Simulation summary

Calculations on Ag2CuAl (space group P4/mmm, #123) with EAM (force field) yield a bulk modulus of 123 GPa.